First-principles data

formula; space group; functional; remark; net spin moment [μB per atom]
Y3Sb5O12; P4mm; r²SCAN; -; 0.00
Rb3TaTe4; I-43m; r2SCAN+rVV10; -; 0.00
Ba3Th3Ni2Zn4Si6; C2/m; r²SCAN; -; 0.00
pentavanadium octasulfide; C2/m; r²SCAN; -; 0.00
Hf3Nb2Sb3; C2/m; r²SCAN; -; 0.00
Ba8O(O2)7; I4mm; HSEsol; -; 0.00
Mg8ZnMo15O32; Cm; r2SCAN+U; -; 0.04
Li3AlTe3; Cmc21; r2SCAN+rVV10; -; 0.00
ZrTiHSe; P4/nmm; r2SCAN+rVV10; -; 0.00
Ca2GaSbO6; P21/c; r2SCAN+rVV10; -; 0.00
Hg2TaF6; P-31c; r2SCAN+rVV10; -; 0.00
ZnP2Cl; P21/c; r²SCAN; -; 0.00
wakefieldite (yttrium vanadate); -; r2SCAN+rVV10; -; 0.00
GdCuO3; R-3c; r²SCAN; -; 0.00
Ti3Nb2Ru2; R-3m; r²SCAN; -; 0.00
hexagonal Laves phase ZrOs2; -; r²SCAN; -; 0.00
Ba2La2Bi2Sb; R-3m; r2SCAN+rVV10; the magnetic order is undecided; 0.14
Ca3GeO; Pnma; HSE; -; 0.00
Ni2CuZn; Pmma; r²SCAN; the magnetic order is undecided; 0.14
PbCdTeO6; P312; r²SCAN; -; 0.00
Mg4Cd4Zn7GeSe16; I-4; r²SCAN; -; 0.00
SrLaAsS; R3m; r2SCAN+rVV10; -; 0.00
Sr8Ca8Y7Ru8AsO48; P1; r²SCAN; -; 0.00
CdSe2; Pnnm; r2SCAN+rVV10; -; 0.00